First-principles data

| Formula | Space group | System | Functional | Result |
|---|---|---|---|---|
| thallium dysprosium telluride TlDyTe2 | #166 | (01-12)-oriented surface, Te termination above TlDy | r2SCAN+rVV10 | Δz of surface Te (positive away from the slab center) 0.01 Å |
| Sr3Ge2N2 | #11 | (20-1)-oriented surface, Sr termination above Sr and Ge | r²SCAN | surface energy per unit area 0.72 J/m^2 |
| BiPO4 | P21/m | F on O's site, site 2e at 0.37 0.25 0.6 | r2SCAN with HSE06 band edges | (+/−) level relative to the valence band maximum 3.89 eV; (+/−) level's depth below the conduction band minimum 1.40 eV |
| Ru-Al-Sn compound Ru2AlSn | #225 | (110)-oriented surface, Ru2AlSn termination above Ru2AlSn | r²SCAN | azimuthally averaged tensile surface stress 3.4 N/m |
| CsCl-type RhBe | - | (111)-oriented surface, half a layer of Rh termination above Be | r²SCAN | surface energy per unit area 2.81 J/m^2 |
| BaNi2P4 | I4/mmm | neutral P vacancy, P-rich | r²SCAN | unrelaxed defect formation energy 2.46 eV; total magnetic moment change ΔM 0.0 μB |
| delta′-LiAl3 | Pm-3m | (110) surface, ending in half a plane of LiAl over 2 Al | r²SCAN | Δz of surface Li (positive away from the slab center) 0.15 Å; Δz of surface Al (positive away from the slab center) -0.11 Å |
| bismuth copper sulfide BiCu3S3 | #19 | Bi_S, on the 4a site, fractional coordinates 0.12, 0.55, 0.75 | r2SCAN with HSE06 band edges | (0/−) level relative to the valence band maximum 0.87 eV; (0/−) level's depth below the conduction band minimum 0.84 eV |
| Nb2S9 | P-1 | (10-1) surface, ending in S over S, S, S, S, S and 2 S | r2SCAN+rVV10 | azimuthally averaged tensile surface stress 0.1 N/m |
| barium nickel niobium oxide Ba3NiNb2O9 | #164 | - | r2SCAN+U | average volume per atom 13.6 A^3/atom |
| CaMgB14 | Imma | interstitial H | r2SCAN with HSE06 band edges | (+/0) level relative to the valence band maximum 1.74 eV; (+/0) level's depth below the conduction band minimum 0.03 eV |
| Cr3S4-type FeTi2S4 | C2/m | (20-1) surface, ending in S over Ti | r²SCAN | surface energy per unit area 0.90 J/m^2 |